Computed values

monoclinic ordered ZnGe0.5Si0.5N2 (Pc), +0.75% biaxial strain in the (001) plane by GGA-PBEsol => cell length a 5.148 Å, unit cell dimension b 5.382 Å, length of lattice vector c 8.120 Å, mass per unit volume 5.478 g/cm³, nearest-neighbor distance averaged over all atoms 1.836 Å, min. Ge–1NN distance 1.852 Å